Calculated properties

clean Si(100)-p(2×2) with buckled dimers, reaction SiH4 → SiH3* + H*, 1.18 nm² cell by rev-vdW-DF2//r2SCAN+rVV10 (remark: r2SCAN+rVV10 missed its lab check on barriers; a lower path may exist) → activation barrier (from the adsorbed state) 0.32 eV, transition-state energy (relative to the separated reactants) -0.06 eV
Cu2O(100) with 5.6 bridging OH per nm² (a model of copper's native oxide), carrying the product of Ru(EtCp)2 → C14H17Ru* + H* (by C-H scission, and then H2O leaves to the gas, taking the surface's OH with it), reaction Ru(EtCp)(C7H8)* + H2 → RuH(C7H8)* + EtCpH, 1.43 nm² cell by rev-vdW-DF2//r2SCAN+rVV10 (remark: not checked against measurements; the precursor's own reaction is doubtful; the reference surface relaxed to a lower form; the surface rearranged as it relaxed) → activation barrier (from the adsorbed state) 1.82 eV, transition-state energy (relative to the separated reactants) 1.71 eV, reaction energy (from the separated reactants to the adsorbed products) 1.61 eV, reaction energy (from the separated reactants to the separated products) 2.43 eV, desorption energy of the gaseous product 0.82 eV
amorphous SiO2 with 4.1×10¹⁴ OH/cm², reaction O-H* + Ru(tmm)(CO)3 → O-Ru(CO)3(tmm·H)* (Ru(tmm)(CO)3 = tricarbonyl(trimethylenemethane)ruthenium), 1.45 nm² cell by ωB97M-V//r2SCAN+rVV10 (remark: r2SCAN+rVV10 missed its lab check on barriers; one patch of a glass that a learned potential made; the reference surface relaxed to a lower form; the slab has a lower form) → activation barrier (from the adsorbed state) 1.02 eV, transition-state energy (relative to the separated reactants) 0.13 eV
otherwise H-passivated Si(110) surface, reaction Ge2H6(g) → GeH3* + GeH3* (dissociative adsorption) at two bonded surface atoms (bare Ge and bare Ge), 1.25 nm² cell by HSE06-D3(BJ)//r2SCAN+rVV10 with a ωB97M-V cluster correction (remark: r2SCAN+rVV10 missed its lab check on barriers) → activation barrier (from the adsorbed state) 0.89 eV, transition-state energy (relative to the separated reactants) 0.35 eV, overall barrier (largest rise from any state to a later one) 0.89 eV
hydroxyl-terminated hexagonal La2O3(0001) with a surface OH density of 10.0 nm⁻², reaction O-HfCl3* + H2O → O-HfCl2(OH)* + HCl (co-reactant's ligand exchange; following O-H* + HfCl4 → O-HfCl3* + HCl; the grafted Hf is bonded to one O and two OH of the surface), 1.20 nm² cell by HSE06-D3(BJ)//r2SCAN+rVV10 (remark: r2SCAN+rVV10 missed its lab check on barriers; a higher saddle may lie on the way; a lower path may exist; the barrier may be largely the molecule's release from another site) → activation barrier (from the adsorbed state) 1.68 eV, transition-state energy (relative to the separated reactants) 0.75 eV, reverse barrier (from an intermediate) 1.28 eV
β-Si3N4(0001) with 6.0 OH/nm² and 6.0 NH/nm², reaction Mo(CO)6 → Mo(CO)5* + CO, 1.50 nm² cell by HSE06-D3(BJ)//r2SCAN+rVV10 (remark: r2SCAN+rVV10 missed its lab check on barriers; the slab has a lower form) → activation barrier (from the adsorbed state) 1.49 eV, transition-state energy (relative to the separated reactants) 0.82 eV
amorphous Ta2O5 with 4.7×10¹⁴ OH/cm², reaction O-H* + Hf(MeCp)2Me(OMe) → O-Hf(MeCp)2(OMe)* + CH4 (Hf(MeCp)2Me(OMe) = methoxo(methyl)bis(methylcyclopentadienyl)hafnium), 1.27 nm² cell by rev-vdW-DF2//r2SCAN+rVV10 (remark: r2SCAN+rVV10 missed its lab check on barriers; one patch of a glass that a learned potential made; the adsorbed molecule has a nearly broken bond; the slab has a lower form) → activation barrier (from the adsorbed state) 0.53 eV
hydroxylated α-Al2O3(0001), with 5.1 terminal OH and 5.1 bridging OH per nm², reaction O-H* + SiMe3(NMe2) → O-SiMe3* + HNMe2 (first ligand exchange), 1.37 nm² cell by ωB97M-V//r2SCAN+rVV10 (remark: r2SCAN+rVV10 missed its lab check on barriers) → activation barrier (from the adsorbed state) 0.79 eV, transition-state energy (relative to the separated reactants) 0.12 eV, reverse barrier (from the adsorbed products) 1.43 eV
clean TiN(100) surface, reaction [C5H4N]* + Ru(dmbd)(CO)3 → [C5H4N]Ru(dmbd)(CO)2* + CO (Ru(dmbd)(CO)3 = tricarbonyl(2,3-dimethylbutadiene)ruthenium) at a full inhibitor layer of pyridine (bound by pyridine → C5H4N* + ½ H2; 4.5 per nm²), less one molecule per cell,, 1.78 nm² cell by rev-vdW-DF2//r2SCAN+rVV10 (remark: not checked against measurements; from a constrained structure, not a true saddle; its electronic state is in doubt) → activation barrier (from the adsorbed state) 4.30 eV
adsorbate-free Si(001)-(2×1), reaction Ga (second layer) + Si (top layer) → Ga (top layer) + Si (second layer) (direct exchange between the top two layers; the two bonded atoms swap places directly, with no adatom or vacancy to help), 2.36 nm² cell by r2SCAN+rVV10 (remark: not checked against measurements; a bare dimer is flat rather than buckled in some state; its electronic state is in doubt) → activation barrier 1.30 eV, reverse barrier 1.87 eV, overall barrier (largest rise from any state to a later one) 1.30 eV
amorphous SiBCN (hydrogen content 8 at.%, cell composition Si28B24N54C8H10), reaction Si-C + NH3 → Si-NH2 + H-C of one molecule with one Si-C bond, mean over 3 typical bonds by r2SCAN+rVV10 (remark: barely checked against measurements; the glass is a bond-switching model; this glass's gap and easiest reactions may be those of defects; probably about 0.2 eV too low, to judge by coupled cluster on molecules; many such bonds gave no path; at some sites the attacked bond doesn't fully break; the search may have missed a lower form; at some sites a higher saddle may lie on the way; at some sites the H passes by way of another atom; at some sites it includes the molecule's move from another atom, where it may react more easily) → activation barrier (from the molecule's lowest state beside the bond) 2.80 eV
amorphous HfO2 (6.7 F nm⁻²), ligand transfer F* + SiHCl(CH3)2 → Cl* + SiHF(CH3)2, which hands Cl to a top Hf atom (originally bonded to 5 F and 1 O), 1.19 nm² cell by r2SCAN+rVV10 (remark: this method missed its lab check on barriers; a higher saddle may lie on the way; one patch of a glass that a learned potential made; the barrier may be largely the molecule's release from another site; the surface is metastable, as it has a lower form) → activation barrier (from the adsorbed state) 1.04 eV, transition-state energy (relative to the separated reactants) 0.02 eV, reverse barrier (from the adsorbed products) 0.77 eV, overall barrier (largest rise from any state to a later one, desorption included) 1.04 eV